First-principles data

crystal; space group; system; theory; remark; result
bare Mo(110) slab; -; "reaction Ru(PhEt)(Et-chd) → C16H21Ru* + H* (by C-H scission; Ru(PhEt)(Et-chd) = (1-ethyl-1,4-cyclohexadiene)(ethylbenzene)ruthenium), in-plane cell area 1.12 nm², pressure of the gas 10 Pa"; transition-state theory on rev-vdW-DF2//r2SCAN+rVV10; "this method missed its lab check on sticking probabilities; crowded by its periodic images"; "log10 of the reverse rate constant in s⁻¹ (250 °C) 6.4; log10 of the reaction probability per collision (250 °C) 0.0"
bare Cu(111) slab; -; inhibitor layer of pinacolborane (bound by HBpin → BC6H12O2* + ½ H2), supercell area of 1.48 nm²; RPBE//r2SCAN+rVV10; r2SCAN+rVV10 missed its lab check on layers' densities and losses; "reaction energy per added molecule (from 0 to 0.7 per nm²) 0.78 eV; reaction energy per added molecule (from 0.7 to 1.3 per nm²) 0.88 eV; reaction energy per added molecule (from 1.3 to 2 per nm²) 1.19 eV; reaction energy per added molecule (from 2 to 2.7 per nm²) 1.75 eV; reaction energy per added molecule (from 2.7 to 3.4 per nm²) 6.09 eV"
a-Ga₂O₃; -; "O atom (neighbours Ga at 1.84 Å (which has 4 O), Ga at 1.96 Å (5 O), Ga at 2.04 Å (4 O); 2.48 Å from the defect) at an O vacancy (charge 0; the missing O was bonded to 3 Ga; nearest metals Ga at 1.4 Å, Ga at 1.6 Å, Ga at 2.1 Å, Ga at 3.0 Å and Ga at 3.4 Å), 1 eV smearing, energy calibration from the experimental ZnO peak position"; r2SCAN with half a core hole; "such values missed their lab check; a learned potential made the glass"; "onset of the O K-edge absorption (where the cross-section reaches 0.25 Mb) 531.89 eV; centroid of the O K-edge absorption (over 528 to 548 eV) 538.69 eV; peak energy of the O K-edge absorption (1st of 3 peaks) 534.6 eV; peak energy of the O K-edge absorption (2nd of 3 peaks) 538.5 eV; peak energy of the O K-edge absorption (3rd of 3 peaks) 542.6 eV"
C₂H₄ on a suspended single layer of MoS₂; -; molecularly adsorbed at 0.72 per nm²; HSE06-D3//r2SCAN+rVV10; not checked against measurements; adsorption energy (negative if bound) -0.28 eV
vertical heterostructure of one MoS₂ monolayer on one polar α-In₂Se₃-type Al₂Se₃ monolayer; -; commensurate 2×2/√3×√3 heterobilayer, twist angle 30°, strain applied to the polar layer, whose dipole points at MoS₂ on its 4-fold coordinated face; optB86b-vdW; not checked against measurements; "valence band maximum relative to the vacuum above -4.623 eV; conduction band minimum relative to the vacuum above -4.353 eV"
aqueous cleavage of the Sn-O bond of Sn(CH3)(OH)2-OSn(OH)2CH3 (a cluster model of a tin-oxo resist) by Cl⁻; -; 3 additional explicit waters, etchant concentration 1 mol/L, via initial coordination of the entering group to the metal; ωB97M-V/SMD//B3LYP-D4; "this method missed its lab check; in ωB97M-V/SMD it lies below a neighboring minimum, so is no barrier from that side; includes the metal's uptake of water; the metal may hold too few waters; forms with a further bridge, which can be much lower, were left out"; Gibbs energy of the first transition state relative to the separated reactants (Sn-Cl forms, 25 °C) 4.8 kJ/mol
the gas-phase dissociation GeCl⁺ → Ge⁺ + Cl; -; -; ωB97M-V//ωB97X-D3(BJ); not checked against measurements; dissociation energy at 0 K 4.42 eV
bare Ru(0001) slab; -; "H2O adsorbed on a full inhibitor layer of hexamethyldisilazane (bound by SiMe3(NHSiMe3) → Si2C6H18N* + ½ H2; 1.9 per nm²), supercell area of 1.57 nm²"; RPBE//r2SCAN+rVV10; r2SCAN+rVV10 missed its lab check on layers' densities and losses; molecular adsorption energy (negative if bound) -0.05 eV
Al(CH₂CHCH₂)(C₂H₅) on Al/Ir-terminated IrAl(110); -; -; rev-vdW-DF2; this method missed its lab check; formation energy (against Al(s), CH4(g) and H2(g)) 1.89 eV
Al1 Hf1; Cmcm; 0.2 atomic percent excess hafnium; PBEsol + dilute-defect thermodynamics; the same calculation in r2SCAN missed its lab check on diffusion in compounds; "effective activation energy at 300 °C of diffusion by the Al vacancy, formation plus migration (along a) 3.22 eV; effective activation energy at 300 °C of diffusion by the Hf vacancy, formation plus migration (along a) 5.19 eV; effective activation energy at 300 °C of diffusion by the Hf antisite-vacancy pair, formation plus migration (along a) 2.66 eV; effective activation energy at 300 °C of diffusion by the Al interstitial, formation plus migration (along a) 3.87 eV; effective activation energy at 300 °C of diffusion by the Hf interstitial, formation plus migration (along a) 4.72 eV"
scandium and niobium co-doped o-HfO₂ (Pbcn), dopant contents 12.5% Sc and 12.5% Nb of cation sites; -; fully relaxed, single Hf₂₄Sc₄Nb₄O₆₄ SQS; HSE06 on r2SCAN+rVV10 geometries; not checked against measurements; "highest filled level relative to the polar Pca21 phase's (aligned at the anions) -0.36 eV; lowest empty level relative to the polar Pca21 phase's (aligned at the anions) 0.25 eV"
GaN (gallium(III) nitride); -; F_N–O_N pair, charge +1, atom: Ga with 2 N at 2.00 Å, 1 O at 2.11 Å, 1 F at 2.43 Å and 1 Ga at 2.70 Å, 2.1 Å from the defect; HSE06 ΔSCF on r2SCAN geometries; such values missed their lab check, which had only other elements; core-level Ga 2p binding-energy shift (relative to the perfect crystal) 0.39 eV
hybrid organosilica glass (SiCOH) with CH₂ substituted for one in four bridging oxygens (simulation cell Si₃₂C₁₆O₄₈H₃₂); -; reaction Si-C + HCl → Si-Cl + H-C of one molecule with one Si-C bond, minimum from a search over such bonds; rev-vdW-DF2 on r2SCAN+rVV10 geometries; "barely checked against measurements; the glass is a bond-switching model; probably about 0.2 eV too low, to judge by coupled cluster on molecules"; transition-state energy (relative to the free gas and the empty glass) 1.06 eV
amorphous Si₃N₄ with 4.3×10¹⁴ cm⁻² NH₂ and 4.3×10¹⁴ cm⁻² NH; -; "reaction [C2H3O2]* + HfCp(NMe2)3 → NMe2* + [C2H3O2]Hf(C5H5)(NMe2)2 (HfCp(NMe2)3 = (cyclopentadienyl)tris(dimethylamido)hafnium) at a full inhibitor layer of acetic acid (bound by AcOH + NH2* → C2H3O2* + NH3; 4.3 per nm²), in-plane cell area 1.16 nm², pressure of the gas 10 Pa"; transition-state theory on rev-vdW-DF2//r2SCAN+rVV10; "not checked against measurements; a higher saddle may lie on the way; its edge-sharing tetrahedra may be unusually reactive; one patch of a glass that a learned potential made; the slab has a lower form; with estimated vibrations"; "log10 of the net rate per site in s⁻¹, ignoring competing reactions (150 °C) -37.6; log10 of the net rate per site in s⁻¹, ignoring competing reactions (250 °C) -31.2; log10 of the net rate per site in s⁻¹, ignoring competing reactions (350 °C) -26.9"
TaC (tantalum monocarbide); Fm-3m; vacancy-mediated tantalum self-diffusion, self-diffusion; optB86b-vdW on r2SCAN geometries; "not checked against measurements; activation energies built on it missed their lab check"; migration barrier (in all three dimensions) 5.51 eV
a-InGaZnO₄; -; "O atom (bonded to 1 Ga and 2 Zn; 3.21 Å from the defect) at an O vacancy holding two H (charge +2; as one H on metal and a hydroxyl; the missing O was bonded to 1 In, 1 Ga and 1 Zn; nearest metals Ga at 1.8 Å, In at 2.4 Å, Zn at 2.5 Å, Zn at 3.0 Å and Ga at 3.6 Å)"; DFT (r2SCAN); "not checked against measurements; a learned potential made the glass; without the cell's charged background, about 0.2 eV higher per unit of positive charge; with the core hole its sign may differ"; "initial-state O 1s binding-energy shift (relative to its element's mean in the defect-free film) -0.17 eV; initial-state O 1s binding-energy shift (relative to the same atom without the defect) 0.28 eV"
gas-phase electron-impact dissociative ionization SeOF + e⁻ → O⁺ + SeF + 2e⁻; -; -; ωB97M-V//ωB97X-D3(BJ); not checked against measurements; thermochemical threshold energy at 0 K 18.04 eV
CH3C adsorbed on Ru/Si-terminated CsCl-type RuSi(110); -; -; r2SCAN+rVV10//rev-vdW-DF2; the same calculation in rev-vdW-DF2 missed its lab check; formation energy (against CH4(g) and H2(g)) 2.13 eV
polar orthorhombic (Pca21) ZrO2 with Cr on 6.25% of the cation sites and compensating vacancies on 1.56% of the O sites; -; stress-free, one quasi-random Zr30Cr2O63 cell, lowest unconstrained path found for polarization reversal in 32 formula units; DFT (PBEsol); "not checked against measurements; the saddle is unconfirmed"; switching barrier 26.6 meV per formula unit
gas-phase reaction Rh(MeCp)(CO)2 → Rh(MeCp)(CO) + CO; -; -; a collision-limit estimate on r2SCAN-D4//PBE0-D3(BJ); "not checked against measurements; the program warned about an electronic state; a ground state's spin is unsure"; "log10 of an upper bound on the high-pressure rate constant in s⁻¹ (200 °C) -9.4; log10 of an upper bound on the high-pressure rate constant in s⁻¹ (300 °C) -4.7; log10 of an upper bound on the high-pressure rate constant in s⁻¹ (400 °C) -1.3"
unpassivated, adsorbate-free Si(001) surface, 2×1; -; "reaction GeH2(g) → GeH2* (addition to dangling bonds; the Ge atom bridges the two sites) at the two atoms of one dimer (bare Si and bare Si), surface supercell of 2.36 nm²"; rev-vdW-DF2//r2SCAN+rVV10; not checked against measurements; reaction energy (from the separated reactants to the product) -2.65 eV
amorphous oxide with a metal composition of In:Ga:Zn = 2:1:1; -; "O atom (bonded to 2 In and 1 Ga; 3.53 Å from the defect) at an O vacancy holding one H (charge -1; as H on metal; the missing O was bonded to 4 In; nearest metals In at 1.9 Å, In at 2.4 Å, In at 2.7 Å, In at 2.9 Å and In at 3.5 Å)"; LAK on r2SCAN geometries; "such values missed their lab check; a learned potential made the glass; it may ionize in a larger cell; metals trap two of the electrons, and in HSE06 such forms are almost never as stable as charge +1"; quadrupole coupling C_Q of ¹⁷O 4.59 MHz
N on O's site in amorphous In-Zn oxide (In:Zn = 1:3); -; at an O site originally bonded to Zn at 1.99 Å, Zn at 2.02 Å, In at 2.13 Å, In at 2.30 Å; HISS; "a learned potential made the glass; not checked against measurements, and a related check on crystals missed; one site in one model"; "reaction energy of filling the O vacancy (negative if favourable) (from ½N2, charge 0 when empty and -1 when filled, Fermi level at the conduction band minimum) -0.29 eV; reaction energy of filling the O vacancy (negative if favourable) (from ½N2, charge +2 when empty and -1 when filled, Fermi level at the conduction band minimum) -0.54 eV"
Pt; Fm-3m; B migration by the interstitial mechanism, at the highest saddle for diffusion in three dimensions, B next to 4 Pt; DFT (r2SCAN); run without spin, though r2SCAN would give the crystal moments; "vibrational energy ħω of B in the fixed host (lower of two modes across the path) 95 meV; vibrational energy ħω of B in the fixed host (higher of two modes across the path) 95 meV"